Simulation summary

1. TiSi2 (111) [Fddd] on NbB (111): r2SCAN+rVV10 work of separation 4.13 J/m², shortest distance across 2.04 Å, contact potential 0.31 eV
2. β-Ga0.5Al1.5O3–β-Ga1.5Al0.5O3 heterointerface (substrate: β-Ga1.5Al0.5O3(001)): a dielectric-dependent hybrid+SOC (remark: this method failed a lab check: barrier for holes) hole barrier from the first layer into the second -0.270 eV
3. Ibam Ba2ZnSb2(110) on R-3m RbSmO2(10-14): r2SCAN+rVV10 with HSE06 band edges (remark: 4f levels left out) valence offset (film less substrate) 2.79 eV, conduction offset (film less substrate) -1.48 eV
4. ScAl3 contact on InAlP2 (110): r2SCAN with HSE06 band edges (remark: this method failed its lab check) electron barrier 0.77 eV, hole barrier 1.46 eV
5. CuGaSe2 (110) grown on AlGaAs2 (100) [zincblende (110)]: r2SCAN+rVV10 with HSE06 band edges (remark: not checked against measurements) valence offset (film less substrate) -0.14 eV, conduction offset (film less substrate) -0.53 eV
6. tetragonal YSi2 (001) on MoSe2 (0001): r2SCAN+rVV10 shortest distance across 3.06 Å, interface dipole 0.07 eV
7. R3m GeTe(11-20) on I41/amd ZrSiO4(100): r2SCAN+rVV10 with HSE06 band edges valence offset (film less substrate) 4.39 eV, conduction offset (film less substrate) -1.39 eV
8. K0.5Ag0.5TaO3/K0.5Na0.5NbO3 on SrTiO3(001): a dielectric-dependent hybrid+SOC hole barrier from the first layer into the second 0.271 eV, calculated first layer's gap 3.496 eV, calculated second layer's gap 3.110 eV
9. MoP (0001) on ZrGe (110): r2SCAN+rVV10 work of separation 3.59 J/m², shortest distance across 2.51 Å, contact potential 0.55 eV
10. B replacing Ge or Si at the interface between Si0.5Ge0.5 and the Si(001) substrate, 2D concentration of 1.69×10¹⁴ atoms per cm²: r²SCAN (remark: the alloy is an ordered stand-in) energy relative to the main interface site (in place of Si, in the interior of Si) 0.17 eV, energy relative to the main interface site (in place of Si, in the sixth atomic layer of Si) 0.14 eV, energy relative to the main interface site (in place of Si, in the third atomic layer of Si) 0.08 eV, energy relative to the main interface site (in place of Si, in the second atomic layer of Si) 0.05 eV, energy relative to the main interface site (in place of Si, in the first atomic layer of Si) 0.06 eV, energy relative to the main interface site (in place of Si, in the first atomic layer of Si0.5Ge0.5) 0.00 eV
11. R-3m CaCN2(01-12) on Pa-3 ZnSe2(110): r2SCAN+rVV10 with HSE06 band edges valence offset (film less substrate) -0.97 eV, conduction offset (film less substrate) 2.23 eV
12. Ir (111) on Ti2AlC (0001): r2SCAN+rVV10 work of separation 6.31 J/m², shortest distance across 2.48 Å, contact potential 0.83 eV
13. TiTc (111) on MgTiO3 (0001): r2SCAN+rVV10 shortest distance across 2.02 Å, interface dipole 1.34 eV
14. Pd (001)–TiN (001) interface: r2SCAN+rVV10 work of separation 2.82 J/m², work of adhesion (at most twice the metal's surface energy) 2.82 J/m², contact angle 70 degrees, spacing 2.09 Å
15. K(110) on LaGaO3(120) (orthorhombic perovskite structure): r2SCAN+rVV10 (remark: this method failed its lab check) work of separation 0.80 J/m², work of adhesion (at most twice the metal's surface energy) 0.26 J/m², contact angle 0 degrees
16. Nb3Si2 (100) on CuAlS2 (101): r2SCAN+rVV10 shortest distance across 2.23 Å, interface dipole -1.11 eV